DFT results

We ran r2SCAN on potassium copper cobalt sulfide (K2Cu4Co2S5) in I4/mmm, tetragonal (remark: the magnetic order is undecided) and found that its total magnetic moment per atom is 0.00 Bohr magnetons per atom.

When NiFe5B16N16S6 in C2, monoclinic (double counting: fixed, bands: r2scan, kelvin: 600) is calculated with r²SCAN+DMFT at 600 K with a fixed double counting, paramagnetic, the gap in the paramagnetic DMFT spectral function is 0.0 eV, the largest screened local moment along one axis from paramagnetic DMFT is 1.26 μ_B and the largest equal-time local moment ⟨m_z²⟩^(1/2) from dynamical mean-field theory (DMFT) is 2.25 μ_B.